compound; case; theory; remark; √(C_33^D/ρ) [km/s]
GaN:P (wurtzite, 4.17% of anion sites substituted); variable-cell relaxation to zero stress, Ga₄₈P₂N₄₆ supercell; r²SCAN; not checked against measurements; 8.05
wurtzite AlN with Be on 8.33% of the cation sites and Sn on 8.33% of the cation sites; stress-free, one quasi-random Al40Be4Sn4N48 cell; r2SCAN+rVV10; -; 10.12
wurtzite Al0.67Sc0.33N with B on 16.7% of the cation sites; (0001) film at -2% biaxial strain, one quasi-random Al24Sc16B8N48 cell; GGA-PBEsol; not checked against measurements; 8.50
zinc- and silicon-codoped wurtzite GaN, with 16.7% and 16.7% of cation sites occupied, respectively; fully relaxed, single Ga₃₂Zn₈Si₈N₄₈ SQS; r2SCAN+rVV10; not checked against measurements; 8.35
beryllium- and zirconium-codoped wurtzite GaN, with 16.7% and 16.7% of cation sites occupied, respectively; fully relaxed, single Ga₃₂Be₈Zr₈N₄₈ SQS; r²SCAN; not checked against measurements; 7.37
Y-doped wurtzite Al₀.₈₃Sc₀.₁₇N with Y on 4.17% of cation sites; fully relaxed, single Al₃₈Sc₈Y₂N₄₈ SQS; r2SCAN+rVV10; -; 9.52
B-doped wurtzite AlN with B on 16.7% of cation sites; (0001) growth plane, -3% biaxial strain, disorder represented by a single quasi-random Al₄₀B₈N₄₈ supercell; r2SCAN+rVV10; "not checked against measurements; linear only in small strains"; 10.98
Y-doped wurtzite AlN with Y on 41.7% of cation sites; fully relaxed, single Al₂₈Y₂₀N₄₈ SQS; r²SCAN; -; 7.47
wurtzite AlN with Ca on 4.17% of the cation sites and Hf on 4.17% of the cation sites; stress-free, one quasi-random Al44Ca2Hf2N48 cell; r2SCAN+rVV10; -; 9.89
wurtzite GaN with Mg on 8.33% of the cation sites and Ti on 8.33% of the cation sites; (0001) film at 0% biaxial strain, one quasi-random Ga40Mg4Ti4N48 cell; r2SCAN+rVV10; not checked against measurements; 7.88
wurtzite-structure AlN; at zero stress; r²SCAN; -; 11.20
wurtzite AlN:La with 8.33% cation substitution and La columns running along the c axis; variable-cell relaxation to zero stress, Al₄₄La₄N₄₈ supercell; HSE; -; 10.30
Y-doped wurtzite GaN with Y on 16.7% of cation sites; (0001) growth plane, +2% biaxial strain, disorder represented by a single quasi-random Ga₄₀Y₈N₄₈ supercell; DFT-LDA; not checked against measurements; 6.93
wurtzite AlN with Mg on 12.5% of the cation sites and Hf on 12.5% of the cation sites, with the dopants filling whole columns along c; stress-free, Al36Mg6Hf6N48 cell; r2SCAN+rVV10; -; 8.60
lithium- and zirconium-codoped wurtzite GaN, with 4.17% and 8.33% of cation sites occupied, respectively; fully relaxed, single Ga₄₂Zr₄Li₂N₄₈ SQS; r2SCAN+rVV10; not checked against measurements; 7.59
w-AlN:(Mg,O) with Mg substituting 4.17% of cations and O substituting 4.17% of anions; fully relaxed, single Al₄₆Mg₂N₄₆O₂ SQS; GGA-PBEsol; -; 10.63